Computed values

| Compound | Symmetry | Theory | Formation energy referenced to the P4/mmm phases of HfTi2In and HfZr2In [meV per atom] |
|---|---|---|---|
| HfInTiZr | Pmmm | RPA@r²SCAN | 10.26 |